| Compound | Space group | Case | Method | Remark | Result |
|---|---|---|---|---|---|
| Sr2RhZn (11-20) | R3m, rhombohedral | 4.3 Å thick | r2SCAN | doubtful | work function 2.75 eV |
| BaIrRhCu (11-20) | R3m, rhombohedral | 6.5 Å thick | r2SCAN | - | calculated bandgap 0.00 eV |